DFT results

[rVV10] W3HfSe4Te4 (Pmm2): calculated energy band gap = 0.00 eV
[PET-MAD-S 1.6 (machine-learned potential)] BaSrIrGa (R3m): c44 = 1.64 GPa, VRH Poisson's ratio = 0.364, polycrystalline longitudinal elastic wave velocity vl = 2.404 km s⁻¹, polycrystalline transverse sound velocity = 1.111 km s⁻¹, Debye temperature (elastic) = 114.4 K
[DFT (LDA)] In2Al2P3As (R3m) (remark: without LO-TO splitting): top zone-centre optical mode = 441 cm^-1
[MS0] Mg2Pb2Se3Te (Cm): average electron effective mass = 0.30 m0